According to HSE06 on r2SCAN geometries, an O atom (neighbours Ga at 1.87 Å (which has 4 O), Ga at 1.88 Å (4 O), Zn at 2.01 Å (5 O); H at 2.16 Å; 2.16 Å from the defect) at interstitial H (charge 0; as H on metal; nearest metals Zn at 1.9 Å, Ga at 1.9 Å, Ga at 2.2 Å, Ga at 2.9 Å and Zn at 2.9 Å) in amorphous Ga-Zn oxide (Ga:Zn = 5:1) (remark: a learned potential made the glass; this form is never the stable one in HSE06) has a ¹⁷O isotropic hyperfine coupling constant of -21.1 MHz, a principal ¹⁷O HFCC (smallest in magnitude) of -4.8 MHz, a ¹⁷O hyperfine tensor eigenvalue of second-largest magnitude of -5.1 MHz and a principal ¹⁷O HFCC (largest in magnitude) of -53.3 MHz.